DFT-r2SCAN predicts that monoclinic Pd8Ga2Bi [C2/m] has a DOS within ~0.4 eV of E_F of 0.402 states/eV per atom.
AM05 predicts that BaSrRu2O6 [P63/mmc] has a DOS within ~0.4 eV of E_F of 0.609 states/eV per atom.
TPSS predicts that orthorhombic Ca4Ir2PdPtN4 [Fmmm] has a DOS within ~0.4 eV of E_F of 0.353 states/eV per atom.
DFT-PBEsol predicts that rhombohedral MnAgCu2 [R-3m] (at 10 GPa) has a DOS within ~0.4 eV of E_F of 0.434 states/eV per atom and a maximum local spin moment of 3.545 μB.
DFT (LDA) predicts that orthorhombic Zr2NbReS8 [Imm2] has a DOS within ~0.4 eV of E_F of 0.325 states/eV per atom.
DFT-r2SCAN predicts that orthorhombic LuCoAl4 [Cmcm] has a DOS within ~0.4 eV of E_F of 0.350 states/eV per atom.
DFT-PBEsol gives tetragonal HfFe2Pd9 [P4/mmm] (+2% biaxial strain in the (110) plane) a DOS within ~0.4 eV of E_F of 0.847 states/eV per atom, a spin polarization around the Fermi energy of -35.33 %, a maximum local spin moment of 3.415 μB, a strain energy of 12.04 meV/atom and an average in-plane stress (tensile positive) of 6.532 GPa.
DFT-PBEsol predicts that VFePd4 [Cmmm] (remark: doubtful) has a DOS within ~0.4 eV of E_F of 0.794 states/eV per atom, a Hill-averaged shear modulus G_H of 84.33 GPa, a Young's modulus (Voigt–Reuss–Hill average) of 221.3 GPa, a maximum local spin moment of 2.755 μB, a ν_H of 0.312 and a v_L (polycrystal) of 5.369 km s⁻¹.
r2SCAN+rVV10 gives trigonal ordered SnS1.2Te0.8 [P3m1] a DOS within ~0.4 eV of E_F of 0.248 states/eV per atom.
TPSS predicts that CrPd9Au2 [I4/mmm] has a DOS within ~0.4 eV of E_F of 1.255 states/eV per atom, a spin polarization around the Fermi energy of 21.18 % and a maximum local spin moment of 3.077 μB.
DFT-r2SCAN predicts that tetragonal LaNi2Ge2 [I4/mmm] has a DOS within ~0.4 eV of E_F of 0.793 states/eV per atom.
LAK predicts that orthorhombic Ca2In [Pnma] (+2% biaxial strain in the (001) plane) has a DOS within ~0.4 eV of E_F of 0.724 states/eV per atom.
r2SCAN+rVV10 predicts that PbGe5Se8 [C2/m] has a DOS within ~0.4 eV of E_F of 0.446 states/eV per atom.
DFT (LDA) predicts that orthorhombic TaCu6Al5 [Cmmm] has a DOS within ~0.4 eV of E_F of 0.395 states/eV per atom.
mTASK predicts that monoclinic ordered TaPtS3Te0.5Se0.5 [Cm] has a DOS within ~0.4 eV of E_F of 0.292 states/eV per atom.
DFT-HSE06 gives hexagonal Ti3C2As [P63/mmc] (-2% biaxial strain in the (10-10) plane) a DOS within ~0.4 eV of E_F of 0.313 states/eV per atom, a strain energy of 9.266 meV/atom and an average in-plane stress (tensile positive) of -7.371 GPa.